Within r2SCAN+rVV10, GaLiTe2 (No. 156) is found to have a density of 4.79 g/cm³, an energy above competing phases of 129 meV/atom and a cohesive energy of 3.00 eV/atom.
InNaO2 (No. 166) (spin-unpolarized) was studied in DFT-r2SCAN, where its density equals 5.71 g/cm³ and its cohesive energy equals 4.16 eV/atom.
Within DFT-r2SCAN, BaO5Sr4 (No. 166) is found to have a density of 5.30 g/cm³, an energy above competing phases of 30 meV/atom and a cohesive energy of 5.24 eV/atom.
MgAgAs-type AuScSn was studied in DFT-r2SCAN, where its energy of formation equals -0.9 eV per atom.
Within DFT-r2SCAN, Ag24Al6F48GdIn (No. 2) (remark: the magnetic order is undecided) is found to have a largest atomic moment of 6.83 μB, a magnetisation of 0.08 T and a lead of parallel spins over the best other order of 0.0 meV per magnetic atom.
The (0001) surface of KPa3O8 (R-3m) was studied in r2SCAN+rVV10, where its ionization potential equals 1.6 eV.
ceria (CeO2) (No. 225) was studied in DFT-r2SCAN, where its density equals 7.11 g/cm³, its energy above competing phases equals -129 meV/atom and its cohesive energy equals 6.94 eV/atom. As measured, it has a density of 7.13 g/cm³ (298 K).
Al3As6RbSn2 (No. 119) was studied in a learned potential, on slabs that it relaxed and DFT didn't, where its mean surface energy of the equilibrium shape, from slabs that a learned potential relaxed and DFT didn't equals 0.57 J/m², its share of the equilibrium shape on its main form of face, from slabs that a learned potential relaxed and DFT didn't equals 37 %, its flatness of the equilibrium shape, from slabs that a learned potential relaxed and DFT didn't equals 1.5, its elongation of the equilibrium shape, from slabs that a learned potential relaxed and DFT didn't equals 1 and its sphericity of the equilibrium shape, from slabs that a learned potential relaxed and DFT didn't equals 0.90.
Within DFT-r2SCAN, the (114) surface of Cu24Al7Sn (I4/mmm) is found to have a surface energy of 1.6 J/m².
A neutral Co monovacancy in CoCuPt2 (No. 123) (μ_Co at the Co-rich limit) was studied in DFT-r2SCAN, where its defect formation energy equals 1.6 eV.
Within HSEsol, AlCaLiN2 (No. 10) is found to have a calculated band gap of 2.7 eV.
Within DFT-r2SCAN, Ac2AsN (No. 11) is found to have a net moment of 0.0 μB per atom.
a CsO4Tc(0 0 1) slab (No. 60) was studied in r2SCAN+rVV10 (remark: perhaps lowered by a distortion), where its surface energy equals 0.2 J/m².
Within r2SCAN+rVV10, against HSE06's band edges, a H interstitial defect in As3S4W2 (No. 149) is found to have a defect's donor level, below the conduction-band bottom of 0.63 eV, a defect's acceptor level, above the valence-band top of 0.61 eV, a defect's deepest level, from the nearer band edge of 0.61 eV and a formation energy of interstitial H⁺ at the valence-band top of 1.16 eV.
Within r2SCAN+rVV10, La8Pb5Sb (No. 82) is found to have a bulk modulus of 51 GPa.
Rh5IrSe8 (P2) was studied in DFT-r2SCAN, where its shear modulus equals 61 GPa and its Young's modulus equals 160 GPa.